DFT results

amorphous TaAlOx (Ta:Al = 55:45)
functional: r2SCAN
remark: a learned potential made the glass
static dielectric constant ε0: 12.3

amorphous tantalum zirconium oxide (Zr/(Ta+Zr) = 0.16)
functional: r2SCAN
remark: a learned potential made the glass
static dielectric constant ε0: 18.4

amorphous Ge–As–Te–Se (18 at.% Ge, 42 at.% As, 32.8 at.% Te and 7.2 at.% Se)
functional: a learned potential
density (d): 4.975 g/cm3
number density of atoms: 32.54 atoms/nm³
mean coordination number (MCN): 2.834

amorphous yttrium zirconium magnesium oxide (Zr/(Y+Zr+Mg) = 0.11, Mg/(Y+Zr+Mg) = 0.07)
functional: r2SCAN
remark: a learned potential made the glass
static dielectric constant ε0: 19.2

amorphous Zr61Y24Hf15 oxide
functional: r²SCAN+rVV10
remark: a learned potential made the glass
mass per unit volume: 6.122 g/cm3
elastic modulus (E): 140 GPa
mean cationic coordination number ⟨CN⟩: 6.60
mean bond distance: 2.177 Å
ΔE_form: -3.73 eV per atom

Zr16.3Hf14.3Ge2.7O66.7 glass
functional: r2SCAN
remark: a learned potential made the glass
static dielectric constant ε0: 20.1

amorphous Si-Mg-O-N (cation ratio Si:Mg = 75:25, N/(N+O) = 0.46)
functional: r2SCAN
remark: a learned potential made the glass
static dielectric constant ε0: 7.89

amorphous Ge10Se85Te5
functional: r2SCAN
remark: a learned potential made the glass
static dielectric constant ε0: 9.01

amorphous Ge–As–Se (39 at.% Ge, 24 at.% As and 37 at.% Se)
functional: r²SCAN with HSE06's shift
remark: a learned potential made the glass
refractive index (1550 nm): 3.919

amorphous Ge–Te–Se (16 at.% Ge, 52 at.% Te and 32 at.% Se)
functional: r²SCAN with HSE06's shift
remark: a learned potential made the glass
refractive index (1550 nm): 3.836

amorphous As21Ge20Ga14Se45
functional: r2SCAN
remark: a learned potential made the glass
static dielectric constant ε0: 14.7

amorphous silicon aluminum oxide (Al/(Si+Al) = 0.07)
functional: r2SCAN
remark: a learned potential made the glass
static dielectric constant ε0: 4.02

amorphous hafnium titanium tantalum oxide (Ti/(Hf+Ti+Ta) = 0.09, Ta/(Hf+Ti+Ta) = 0.05)
functional: r²SCAN+rVV10
remark: a learned potential made the glass
mass per unit volume: 8.927 g/cm3
elastic modulus (E): 147 GPa
mean cationic coordination number ⟨CN⟩: 6.33
mean bond distance: 2.091 Å
ΔE_form: -3.65 eV per atom

amorphous SnZnHfOx (Sn:Zn:Hf = 65:18:17)
functional: r²SCAN with HSE06's shift
remark: a learned potential made the glass
calculated Tauc band gap: 2.72 eV
refractive index (633 nm): 2.047

amorphous AlSiMgSrOx (Al:Si:Mg:Sr = 41:26:19:14)
functional: r²SCAN with HSE06's shift
remark: a learned potential made the glass
calculated Tauc band gap: 5.64 eV
refractive index (633 nm): 1.626

amorphous Hf-Zr-O-N (cation ratio Hf:Zr = 53:47, N/(N+O) = 0.25)
functional: r2SCAN
remark: a learned potential made the glass
static dielectric constant ε0: 26.7

amorphous Ge33Te47Se20
functional: r2SCAN
remark: a learned potential made the glass
static dielectric constant ε0: 16.5

amorphous LaSiOx (La:Si = 60:40)
functional: r2SCAN
remark: a learned potential made the glass
static dielectric constant ε0: 16.6

amorphous InMgGeZnOx (In:Mg:Ge:Zn = 56:21:16:7)
functional: r²SCAN with HSE06's shift
remark: a learned potential made the glass
refractive index (633 nm): 1.990

amorphous Si-Al-O-N (cation ratio Si:Al = 58:42, N/(N+O) = 0.34)
functional: r²SCAN+rVV10
remark: a learned potential made the glass
mass per unit volume: 2.925 g/cm3
elastic modulus (E): 152 GPa
mean cationic coordination number ⟨CN⟩: 4.14
mean bond distance: 1.749 Å
ΔE_form: -2.33 eV per atom

amorphous AlHfSiOx (Al:Hf:Si = 40:36:24)
functional: r²SCAN+rVV10
remark: a learned potential made the glass
mass per unit volume: 5.455 g/cm3
elastic modulus (E): 122 GPa
mean cationic coordination number ⟨CN⟩: 4.98
mean bond distance: 1.906 Å
ΔE_form: -3.32 eV per atom

amorphous Ge–Te–Se–S (46 at.% Ge, 13 at.% Te, 19 at.% Se and 22 at.% S)
functional: r²SCAN with HSE06's shift
remark: a learned potential made the glass
refractive index (1550 nm): 3.499

amorphous tantalum titanium hafnium oxide (Ti/(Ta+Ti+Hf) = 0.17, Hf/(Ta+Ti+Hf) = 0.06)
functional: r²SCAN+rVV10
remark: a learned potential made the glass
mass per unit volume: 7.019 g/cm3
elastic modulus (E): 90.4 GPa
mean cationic coordination number ⟨CN⟩: 5.58
mean bond distance: 1.958 Å
ΔE_form: -3.10 eV per atom

amorphous Ge14As7S56Te23
functional: r²SCAN+rVV10
remark: a learned potential made the glass
mass per unit volume: 3.534 g/cm3
elastic modulus (E): 15.6 GPa
average CN: 2.40
mean bond distance: 2.344 Å
ΔE_form: -0.0806 eV per atom

amorphous SiNbTiOx (Si:Nb:Ti = 50:34:16)
functional: r²SCAN+rVV10
remark: a learned potential made the glass
mass per unit volume: 3.133 g/cm3
elastic modulus (E): 66.2 GPa
mean cationic coordination number ⟨CN⟩: 4.57
mean bond distance: 1.781 Å
ΔE_form: -2.94 eV per atom

amorphous SnInAlOx (Sn:In:Al = 71:17:12)
functional: r²SCAN with HSE06's shift
remark: a learned potential made the glass
refractive index (633 nm): 2.052

amorphous Ge–Sb–Se (17 at.% Ge, 18 at.% Sb and 65 at.% Se)
functional: r²SCAN+D3
remark: a learned potential made the glass
energy of formation per atom: -0.186 eV per atom

amorphous Si80Y15La5 oxynitride with 61% N
functional: r²SCAN+rVV10
remark: a learned potential made the glass
mass per unit volume: 3.504 g/cm3
elastic modulus (E): 155 GPa
mean cationic coordination number ⟨CN⟩: 4.53
mean bond distance: 1.916 Å
ΔE_form: -1.94 eV per atom

amorphous Si–Se (17 at.% Si and 83 at.% Se)
functional: a learned potential
density (d): 3.599 g/cm3
number density of atoms: 30.82 atoms/nm³
mean coordination number (MCN): 2.342

amorphous HfYAlOx (Hf:Y:Al = 55:36:9)
functional: r²SCAN+rVV10
remark: a learned potential made the glass
mass per unit volume: 7.527 g/cm3
elastic modulus (E): 132 GPa
mean cationic coordination number ⟨CN⟩: 6.29
mean bond distance: 2.163 Å
ΔE_form: -3.75 eV per atom

amorphous BiZrHfOx (Bi:Zr:Hf = 36:35:29)
functional: r²SCAN+rVV10
remark: a learned potential made the glass
mass per unit volume: 7.783 g/cm3
elastic modulus (E): 94.6 GPa
mean cationic coordination number ⟨CN⟩: 5.89
mean bond distance: 2.174 Å
ΔE_form: -2.92 eV per atom

amorphous As–Sb–Te–Se (15 at.% As, 10 at.% Sb, 42 at.% Te and 33 at.% Se)
functional: r²SCAN with HSE06's shift
remark: a learned potential made the glass
refractive index (1550 nm): 3.994